Computed values

When ScAgBaS3 (space group P21/m, #11) is calculated with r2SCAN, the n-type DOS effective mass is 0.74 mₑ, the CB effective density of states at 300 K is 1.6e+19 cm^-3, the energy of the next conduction band above the lowest one is 0.33 eV, the hole effective mass mh* is 0.89 mₑ, the mdh* is 1.2 mₑ and the effective density of states in the valence band at 300 K is 3.2e+19 cm^-3.